DFT results

When an O atom (in C5MoO5; bonded to C; 3.4 Å above the adsorbate-free surface's top heavy atom) of reacted Mo(CO)6 (split into C5MoO5 (on Mo and O) and CO (on Mo)) on Mo(110) with one threefold-site O atom per two top-layer Mo atoms (2×1 periodicity) (coverage 0.89 per nm²) is calculated with r2SCAN on r2SCAN+rVV10 geometries (remark: other products may be lower), the O Bader charge (ground state) is -1.12 e, the Q_Bader of O (final state, incl. core-hole charge) is -0.71 e and the adsorbate's uptake of Bader electrons in response to core ionisation (overstates the charge transfer) is 0.82.